SnCr2Tl2S6 (space group P-31m) | DFT-r2SCAN | electron mass m* in the basal (ab) plane: 0.54 m_e | electron effective mass me* along the c direction: 0.45 m_e
Cs3NaAg2F9 (space group P-3m1) | DFT-r2SCAN | electron mass m* in the basal (ab) plane: 2.3 m_e | electron effective mass me* along the c direction: 29 m_e
Sr3Ce2HfAs6 (space group C2/m) | r²SCAN+rVV10 | electron m* at 9° relative to the a–b plane normal: 22 m_e | electron mass 9° off the a-axis: 31 m_e | electron m* (∥ b): 34 m_e
RhHgRbCl6 (space group P312) | r²SCAN+rVV10 | electron mass m* in the basal (ab) plane: 8.5 m_e | electron effective mass me* along the c direction: 5.7 m_e